Calculated properties

compound  symmetry  method  result
orthorhombic SrAg$_5$Al$_7$  Imm2  DFT (r2SCAN)  electronic density of states at the Fermi level N(E$_F$) 0.24 per eV per atom
orthorhombic LiYbAs  Pnma  DFT (r2SCAN)  ε$_1$ at 633 nm 8.3; imaginary part of the relative permittivity at 633 nm 3.3